Simulation summary

bare W(110), surface W atom (bonded to 10 W, and to 2 C of the adsorbate; 0.1 Å above the adsorbate-free surface's top heavy atom; one of 2 alike) beside the adsorbed product of the step CoCp2 → Co(C5H5)* + C5H5*, coverage 0.88 per nm² / r2SCAN on r2SCAN+rVV10 geometries (remark: the product may have lower forms) / Bader atomic charge q(W) in the electronic ground state: 0.21 e / net Bader charge of the core-ionized tungsten atom, core-hole charge included: -0.38 e